crystal	symmetry	theory	volume [Å^3/atom]
Sr$_{6}$Au$_{3}$Zn	P2$_{1}$/m	r2SCAN	35.6
In$_{2}$NpI$_{4}$Br$_{2}$	C2/m	r2SCAN+rVV10	39.7
RbKPb$_{2}$Bi$_{2}$	Imm2	r2SCAN+rVV10	36.6
Ba$_{2}$LuInSe$_{5}$	Cmc2$_{1}$	r2SCAN+rVV10	29.3
Tl3HgCd2F9	P-3m1	r2SCAN	17.6
K$_{2}$CrPuS$_{4}$	P2/m	r2SCAN	24.0
LiBa$_{2}$N	P4$_{2}$/nmc	r2SCAN+rVV10	32.3
NiVSe$_{3}$	Ama2	r2SCAN+rVV10	21.0
CsRbKH$_{3}$	P2$_{1}$/m	r2SCAN+rVV10	26.6
Nb$_{6}$PtC$_{4}$	Cmcm	r2SCAN	13.2
Cm$_{2}$CBr$_{2}$	P$\bar{3}$m1	r2SCAN+rVV10	24.9
TaIr3Al2	P4/mmm	r2SCAN	14.2